Calculated properties

1. gas-phase silylation TaH3Cp2 + SiH4 → TaH2(SiH3)Cp2 + H2: ωB97X-D3(BJ) Ta-H distance (reacting bond in the first reactant) 1.77 Å, Ta-H Mayer bond order (reacting bond in the first reactant) 0.92, Hirshfeld charge on the Ta in the first reactant 0.25 e, H-Si distance (reacting bond in the second reactant) 1.48 Å, H-Si Mayer bond order (reacting bond in the second reactant) 0.96
2. niobium metal (Nb) (space group Im-3m), in tension along [111], other stresses relaxed: DFT (r2SCAN) transverse strain (perpendicular to the load and to [1-10], at 10% tensile strain) -3.9 %, transverse strain (perpendicular to the load and to [1-10], at 12.5% tensile strain) -4.5 %, transverse strain (perpendicular to the load and to [1-10], at 15% tensile strain) -5.0 %, transverse strain (perpendicular to the load and to [1-10], at 17.5% tensile strain) -5.5 %, transverse strain (perpendicular to the load and to [1-10], at 20% tensile strain) -6.0 %, transverse strain (perpendicular to the load and to [1-10], at 22.5% tensile strain) -6.4 %
3. CuAu-I ordered In0.5Ga0.5As (space group P-4m2), sulfur dopant on an arsenic site (SAs), an ordered alloy, in its lowest form at each charge: DFT (r2SCAN) (remark: not checked against measurements) lowest principal value of the elastic dipole (positive if it expands the crystal) (charge +1, Fermi level at the valence band top) -2.4 eV, middle principal value of the elastic dipole (positive if it expands the crystal) (charge +1, Fermi level at the valence band top) -0.3 eV, highest principal value of the elastic dipole (positive if it expands the crystal) (charge +1, Fermi level at the valence band top) 0.8 eV
4. monoclinic hafnium dioxide (space group P2_1/c), tin dopant on a hafnium site paired with a barium dopant on a hafnium site (SnHf–BaHf), charge -1, spin 1/2, about C1 symmetry, nucleus: Sn with 6 O at 1.99 to 2.15 Å, part of the defect, 2.91 Å from the atom with the most spin: PBEsol on HSE06 geometries net spin on the atom (in its Voronoi cell) -0.003 electrons
5. a-InGaZnO (In:Ga:Zn = 3:2:1), O atom (bonded to 2 In and 1 Ga; 2.82 Å from the defect) at interstitial H (charge -1; as a hydroxyl; nearest metals Ga at 2.3 Å, In at 2.3 Å, In at 2.6 Å, In at 2.9 Å and Ga at 2.9 Å): LAK on r2SCAN geometries (remark: such values missed their lab check; a learned potential made the glass; it may ionize in a larger cell; metals trap two of the electrons, and in HSE06 such forms are almost never as stable as charge +1) quadrupole coupling C_Q of ¹⁷O 5.33 MHz
6. bare (111)-oriented iridium surface, ordered monolayer of the alkyne C6H10 (R-C≡CH → RCC* + ½ H2, R = butyl), 4.49 molecules per nm², 2 per cell: BEEF-vdW on rev-vdW-DF2 geometries (remark: not checked against measurements; a thicker slab probably binds a little more strongly) reaction energy per molecule (from the uncoated surface and the gas, negative if favourable) -1.31 eV
7. amorphous In-Zn-O with In:Zn = 1:5, O atom (bonded to 4 Zn; 2.60 Å from the defect) at interstitial H (charge -1; as H on metal; nearest metals Zn at 1.7 Å, In at 1.9 Å, Zn at 2.7 Å, Zn at 2.8 Å and Zn at 3.0 Å): DFT (r2SCAN) (remark: such values missed their lab check; a learned potential made the glass; usually not the lowest form at this charge; includes a lasting rearrangement of the glass) quadrupole coupling C_Q of ¹⁷O -2.75 MHz, field-gradient asymmetry η 0.35
8. monoclinic ZrO2 (space group P21/c), C on O's site next to Nb on Zr's site, charge 0, spin 1/2, on the O site with 4 Zr at a mean 2.21 Å, about C1 symmetry, nucleus: Zr with 6 O at 2.04 to 2.32 Å and 1 C at 2.27 Å, 2.27 Å from the atom with the most spin: r2SCAN on HSE06 geometries (remark: this charge is never the stable one) net spin on the atom (in its Voronoi cell) 0.024 electrons
9. (Bi, Li) co-doped BaZrO3 perovskite (1 Bi and 1 Li on Ba sites per 8 f.u.), lowest arrangement found, stress-free, space group P4mm, pseudocubic axes a ≤ b ≤ c: PBEsol on r2SCAN+rVV10 geometries (remark: not checked against measurements) mean Born effective charge of Li along a 1.18 e, mean Born effective charge of Li along b 1.18 e, mean Born effective charge of Li along c 0.99 e, mean Born effective charge of Zr along a 5.85 e, mean Born effective charge of Zr along b 5.85 e, mean Born effective charge of Zr along c 6.04 e
10. a-SnO2:H_i, charge -1, with H bonded to Sn at 1.71 Å, and 2.36 Å from the nearest O: DFT (r2SCAN) (remark: a learned potential made the glass; this method's wavenumbers just missed their lab check) highest harmonic wavenumber of H 1916 cm-1, Bader charge of H -0.32 e
11. CH3C* → CH3* + C* on Al/Ru-terminated RuAl(110): harmonic transition-state theory on r2SCAN+rVV10//rev-vdW-DF2 (remark: the same calculation in rev-vdW-DF2 missed its lab check on barriers; the slab's lower magnetic state isn't used) log10 of the forward rate constant in s⁻¹ (200 °C) -5.2, log10 of the forward rate constant in s⁻¹ (300 °C) -2.0, log10 of the forward rate constant in s⁻¹ (400 °C) 0.2, log10 of the backward rate constant in s⁻¹ (300 °C, per site at unit coverages) 1.5
12. compacted amorphous SiO2, reaction Si-O + HCl → Si-Cl + H-O of one molecule with one Si-O bond, at one 1.62 Å bond picked as typical, with the attacked Si bonded to 4 O, and the leaving O to 2 Si at an angle of 139° to the bond: transition-state theory on r2SCAN+rVV10 (remark: not checked against measurements; the glass is a bond-switching model; the attacked bond doesn't fully break; no tunnelling or back reaction) log10 of the prefactor in s⁻¹ (including the zero-point term, 25 °C) 13.9, log10 of the rate constant in s⁻¹ (once the molecule is beside the bond, 400 °C) 2.3, log10 of the rate per bond in s⁻¹ (in equilibrium with the gas at 1 bar, 400 °C) -11.2, log10 of the prefactor in s⁻¹ (including the zero-point term, 400 °C) 13.3, log10 of the rate constant in s⁻¹ (once the molecule is beside the bond, 900 °C) 6.8, log10 of the rate per bond in s⁻¹ (in equilibrium with the gas at 1 bar, 900 °C) -4.1
13. C_Si near the 4H-SiC(1-100)/SiO2 interface, 0.3 Å into the amorphous SiO2 from interface 1, at a site bonded to 1 C + 3 O: TASK (remark: one site in one model; one charge is only metastable; the same calculation in HSE06 missed its lab check) transition level above valence band of 4H-SiC (+1/0) -0.70 eV
14. bare (111)-oriented copper surface, Cl atom (bonded to In, and to Cu of the surface; one of 3 alike) of intact adsorbed InCl3, coverage 1.14 per nm²: r2SCAN ΔSCF on r2SCAN+rVV10 geometries (remark: its lab check passed, but had no case like this; at best metastable, as a reacted form is lower) core-level Cl 2p3/2 binding energy (from the Fermi level, calibrated to one measured line) 197.84 eV
15. aluminum nitride (AlN), aluminum self-interstitial (Al_i), net spin 0 μB at charge +1 and 1 μB at charge 0: HISS mass-weighted displacement ΔQ between the charge states (+1/0) 2.45 amu^½ Å, largest displacement of an atom between the charge states (+1/0) 0.34 Å
16. 2H-MoSe2 (space group P63/mmc) doped with 2.0×10²¹ cm⁻³ chlorine occupying 6.25% of the selenium sites, bulk layered crystal, periodic array of neutral dopants, at the undoped r2SCAN+rVV10 lattice, site symmetry 3m, no spin-orbit coupling: r2SCAN on r2SCAN+rVV10 geometries (remark: the same calculation in HSE06 missed its lab check; another form is close in energy, and other methods may prefer it; the sampled k-points may miss some valleys) optical effective mass (undoped host with as many electrons in jellium) 0.773 m_e, unscreened plasma energy (undoped host with as many electrons in jellium) 1.90 eV
17. diamond (carbon), magnesium interstitial defect (Mg_i), charge -2, no free-carrier scattering, 1e20 defects/cm³: r2SCAN + T-matrix and Boltzmann transport (remark: this method missed its lab check on dopants that give free carriers) lattice thermal conductivity at 300 K (free paths limited by boundaries to 20 nm) 52.2 W/(m K), lattice thermal conductivity at 300 K (free paths limited by boundaries to 100 nm) 113 W/(m K), lattice thermal conductivity at 300 K (free paths limited by boundaries to 1000 nm) 190 W/(m K)
18. gas-phase reaction Hf(CH3)2Cp2 + Si(OH)(NH2)3 → Hf(OSi(NH2)3)(CH3)2Cp + CpH, second reactant: a molecular model of a silanol on nitride; surface modeled: silicon nitride: ωB97X-D3(BJ) (remark: the new group bends back onto the metal, which a surface may not allow) Hf-O distance (new bond in the first product) 2.03 Å, Hf-O Mayer bond order (new bond in the first product) 0.87, Hirshfeld charge on the Hf in the first product 0.62 e
19. gallium(III) nitride (GaN), missing gallium atom paired with a manganese dopant on a gallium site (VGa–MnGa), charge -2, spin 3/2, about Cs symmetry, nucleus: Mn with 4 N at 1.72 to 1.99 Å, part of the defect and with the most spin: DD-PBE0 on HSE06 geometries (remark: not checked against measurements; may be spin-contaminated) quadrupole coupling eQVzz/h of ⁵⁵Mn 70.1 MHz
20. a 4-layer stack of GaS in AbbA BccB CaaC AccA stacking, sites lettered from the bottom, anions in capitals: rev-vdW-DF2 (remark: not checked against measurements) mean electrostatic potential at layer 2's atoms minus layer 1's (from the bottom) -9.1 mV, mean electrostatic potential at layer 3's atoms minus layer 2's (from the bottom) -16.1 mV, mean electrostatic potential at layer 4's atoms minus layer 3's (from the bottom) -7.0 mV
21. a-InGaZnO (In:Ga:Zn = 1:1:2), O atom (bonded to 2 In and 2 Zn; 3.27 Å from the defect) at an O vacancy holding two H (charge 0; as two H on metals; the missing O was bonded to 1 In, 1 Ga and 2 Zn; nearest metals In at 2.1 Å, Zn at 2.1 Å, Zn at 2.1 Å, Ga at 2.5 Å and Zn at 3.4 Å): HSE06 on r2SCAN geometries (remark: such values missed their lab check; a learned potential made the glass) quadrupole coupling C_Q of ¹⁷O -0.86 MHz
22. otherwise bare amorphous Al2O3 slab carrying 9.9 adsorbed HBr per nm², removal of one surface atom as AlBr3(g), 1.11 nm² cell: rev-vdW-DF2//r2SCAN+rVV10 (remark: not checked against measurements; a rebuilt layer, which a real surface needn't reach; an upper bound; one patch of a glass that a learned potential made) removal energy (at the easiest site found, with any ligands taken from the surface) 1.53 eV
23. a bilayer of SnSSe (S-Sn-Se from the bottom) on SnSe2 midway between AbC AbC and AbC BcA stacking, sites lettered from the bottom, anions in capitals, strained to a common lattice: optB86b-vdW (remark: not checked against measurements; sensitive to the choice of valence shells) energy relative to AbC AbC stacking 34.37 meV per unit cell, interlayer spacing between the facing atomic planes 3.098 Å
24. ordered Ga0.25Al0.75P (space group P-43m), cadmium dopant on an aluminum site (CdAl), an ordered alloy: r2SCAN with HSE06 band edges (remark: not converged with the cell's size; this method missed its lab check) transition level above valence band (0/-1) 0.32 eV, transition level below conduction band (0/-1) 1.99 eV
25. S diffusion along the Σ9 (114)[1-10] symmetric tilt grain boundary in bcc Mo: DFT (PBEsol) (remark: the same calculation in r2SCAN missed its lab check) migration barrier of the pair of substitutional S and a vacancy on Mo sites (along [1-10]) 1.09 eV, migration barrier of the pair of substitutional S and a vacancy on Mo sites (along [22-1]) 2.01 eV, migration barrier of the S interstitial or interstitialcy (along [1-10]) 1.28 eV
26. vacuum-separated HfO2 (010) slab containing 6 cation planes and constructed from the non-centrosymmetric orthorhombic structure (space group Pca2_1), polar axis c, 2×1 cell, bare, doped with 1 La for Hf and 1 interstitial H per 53 Å² cell, dopants in the middle layers: r2SCAN+rVV10 (remark: not checked against measurements; its sign can depend on which middle layer the dopants took) change on doping in the vacuum-level step (face with the higher vacuum level before doping minus face with the lower vacuum level before doping) -0.71 eV
27. Ta4N5 (space group I4/m), boron interstitial migration, in the fastest direction, along [001]: PBEsol + harmonic transition-state theory on rescaled r2SCAN geometries and vibrations (remark: not checked against measurements; the barrier for three-dimensional diffusion is at rougher settings; one hop wasn't confirmed by a DFT saddle, so a barrier may be higher; a lower path may have been missed; most of the impurity would be trapped at vacancies, so a measured diffusivity would be lower) log10 of the diffusivity in m²/s (100 °C) -44.8, log10 of the diffusivity in m²/s (400 °C) -27.4, log10 of the diffusivity in m²/s (800 °C) -19.4, activation energy of diffusion (Arrhenius slope at 400 °C) 2.88 eV, log10 of the diffusion prefactor D0 in m²/s (400 °C) -5.9
28. HfSiO4 (space group I41/amd), Si on Hf's site next to Si on Hf's site, charge +2, C1 symmetry, local vibrational mode: the highest of 4 found about its light atoms, in a phonon gap: PBEsol at r2SCAN's lattice (remark: its lab check passed, but had no case like this; further local modes may be missing) harmonic wavenumber 728 cm-1
29. Ge–Si bond oxidation by aqueous H2O2/HF in the GeH(OH)2-SiH3 cluster model of SiGe, 3 further explicit waters, etchant at 1 mol/L, its parts already together, multistep oxidation: ωB97M-V/C-PCM//B3LYP-D4 (remark: this method missed its lab check; the change with temperature is unreliable; B3LYP-D4 and ωB97M-V disagree, so the saddle may be misplaced; ωB97M-V's barriers for Ge and SiGe are far above those from measured etch rates) log10 of the Eyring rate per bond in s⁻¹ (80 °C, 1 mol/L of preassociated etchant) 2.1
30. amorphous In-Ga-O with In:Ga = 3:1, In atom (bonded to 6 O at 2.02 to 2.38 Å), defect-free, quenched sample 8: HSE06 on r2SCAN geometries (remark: such values missed their lab check, which had only other elements; a learned potential made the glass) quadrupole coupling C_Q of ¹¹⁵In -339 MHz
31. gaseous Zn(CF3), name: (trifluoromethyl)zinc: binary-encounter-Bethe (BEB) theory on G0W0 levels//ωB97X-D3(BJ) (remark: not checked against measurements) total electron-impact ionization cross section at 10 eV 0.142 Å², total electron-impact ionization cross section at 12 eV 0.361 Å², total electron-impact ionization cross section at 15 eV 0.795 Å², total electron-impact ionization cross section at 20 eV 1.97 Å², total electron-impact ionization cross section at 30 eV 4.40 Å², total electron-impact ionization cross section at 50 eV 6.94 Å²
32. 3C-silicon carbide (space group F-43m), calcium dopant on a carbon site (CaC), charge +2, Ca relaxed off the site, no free-carrier scattering, 1e20 defects/cm³, 300 K, relaxation-time approximation: HSE06 (partly with r2SCAN force constants) + T-matrix and Boltzmann transport (remark: the same calculation in r2SCAN missed its lab check on dopants that give free carriers; the defect's scattering is probably a little low; may not be converged in the phonon mesh; from a small supercell, whose images affect the defect strongly) phonon frequency (below which 50% of the heat is carried) 1.9 THz, phonon mean free path (below which 50% of the heat is carried) 3700 nm